crystal & symmetry & functional & remark & formation energy from the elements [eV per atom] \\
\hline
ThNiIn & P$\bar{6}$2m & r²SCAN+rVV10 & doubtful: it includes the strain energy of another functional's geometry & -0.53 \\